monoclinic ZrO2 (P21/c), S on O's site, charge +1, spin 1/2, on the O site with 3 Zr at a mean 2.09 Å, about C1 symmetry, nucleus: O with 4 Zr at 2.18 to 2.28 Å, 2.86 Å from the atom with the most spin by PBEsol on HSE06 geometries (remark: this charge is never the stable one) => a_iso(¹⁷O) -13.8 MHz, axial component of the ¹⁷O hyperfine tensor, (A∥ − A_iso)/2 -7.94 MHz, ¹⁷O quadrupole coupling constant -0.69 MHz, spin density integrated over the atom's Voronoi cell 0.055 electrons
baddeleyite-type HfO2, Ca_Hf, charge -1, spin 1/2, about C1 symmetry, nucleus: O with 3 Hf at 2.04 to 2.16 Å, 2.65 Å from the atom with the most spin by r2SCAN on HSE06 geometries (remark: this charge is never the stable one; in a test radical the isotropic part was over 25% off the all-electron value) => a_iso(¹⁷O) -17.7 MHz, axial component of the ¹⁷O hyperfine tensor, (A∥ − A_iso)/2 -16.4 MHz
HfZrO4 (No. 7), (N_O + Ti_Hf) complex, polar orthorhombic phase, Hf and Zr in alternate (001) planes, charge 0, spin 1/2, on the O site with 2 Hf and 1 Zr at a mean 2.11 Å, about C1 symmetry, nucleus: O with 1 Hf at 2.10 Å, 2 Zr at 2.10 to 2.23 Å and 1 Ti at 2.32 Å, 2.69 Å from the atom with the most spin by r2SCAN on HSE06 geometries (remark: this charge is never the stable one; in a test radical the isotropic part was over 25% off the all-electron value) => a_iso(¹⁷O) -20.5 MHz, axial component of the ¹⁷O hyperfine tensor, (A∥ − A_iso)/2 -6.58 MHz
alpha-Al2O3 (R-3c), Ge on Al's site next to interstitial O, charge 0, spin 1/2, about C1 symmetry, nucleus: O with 3 Al at 1.83 to 2.03 Å and 1 Ge at 1.88 Å, 3.89 Å from the atom with the most spin by r2SCAN on HSE06 geometries (remark: this charge is never the stable one; in a test radical the isotropic part was over 25% off the all-electron value) => a_iso(¹⁷O) -25.4 MHz, axial component of the ¹⁷O hyperfine tensor, (A∥ − A_iso)/2 -6.72 MHz
monoclinic Ga2O3, Cd_Ga, charge +1, spin 1, on the Ga site with 6 O at a mean 2.00 Å, about Cs symmetry, nucleus: O with 2 Ga at 1.83 Å and 1 Cd at 2.06 Å, 3.14 Å from the atom with the most spin by HSE => a_iso(¹⁷O) -22.6 MHz, axial component of the ¹⁷O hyperfine tensor, (A∥ − A_iso)/2 -13.1 MHz, ¹⁷O quadrupole coupling constant 7.99 MHz, nuclear quadrupole coupling asymmetry η 0.37, spin density integrated over the atom's Voronoi cell 0.154 electrons, local s-channel spin population (PAW-sphere projection) 0.007 electrons
tetragonal SrTiO3 (No. 140), Ir_Ti, charge +2, spin 3/2, about C1 symmetry, nucleus: O with 1 Ir at 1.91 Å, 1 Ti at 2.08 Å and 2 Sr at 2.68 to 2.77 Å, 1.91 Å from the atom with the most spin, mean of 2 alike by HSE (remark: some of the distortion may be the host's own) => a_iso(¹⁷O) -4.47 MHz, axial component of the ¹⁷O hyperfine tensor, (A∥ − A_iso)/2 5.49 MHz, ¹⁷O quadrupole coupling constant -5.26 MHz, nuclear quadrupole coupling asymmetry η 0.01, spin density integrated over the atom's Voronoi cell 0.191 electrons, local s-channel spin population (PAW-sphere projection) 0.003 electrons
MgO, (Ti_Mg + V_Mg) complex, charge -2, spin 1, about C2v symmetry, nucleus: O with 6 Mg at 2.07 to 2.18 Å, 4.7 Å from the atom with the most spin, mean of 4 alike by HSE => a_iso(¹⁷O) -0.32 MHz, axial component of the ¹⁷O hyperfine tensor, (A∥ − A_iso)/2 -0.12 MHz, ¹⁷O quadrupole coupling constant 0.26 MHz, nuclear quadrupole coupling asymmetry η 0.70, spin density integrated over the atom's Voronoi cell 0.001 electrons
wurtzite ZnO (P63mc), Tc on Zn's site, charge +3, spin 1, about C3v symmetry, nucleus: O with 4 Zn at 1.93 to 1.99 Å, 3.98 Å from the atom with the most spin, mean of 6 alike by HSE => a_iso(¹⁷O) -1.24 MHz, axial component of the ¹⁷O hyperfine tensor, (A∥ − A_iso)/2 -0.38 MHz, ¹⁷O quadrupole coupling constant -0.34 MHz, nuclear quadrupole coupling asymmetry η 0.87, spin density integrated over the atom's Voronoi cell 0.003 electrons, p-orbital spin population in the atom's PAW sphere 0.003 electrons
alpha-quartz SiO2 (No. 154), (B_Si + Na_i) complex, charge -1, spin 1/2, about C1 symmetry, nucleus: O with 2 Si at 1.60 to 1.66 Å, 1.66 Å from the atom with the most spin by PBEsol on HSE06 geometries (remark: this charge is never the stable one) => a_iso(¹⁷O) -62.8 MHz, axial component of the ¹⁷O hyperfine tensor, (A∥ − A_iso)/2 -2.29 MHz, ¹⁷O quadrupole coupling constant -5.49 MHz, spin density integrated over the atom's Voronoi cell 0.027 electrons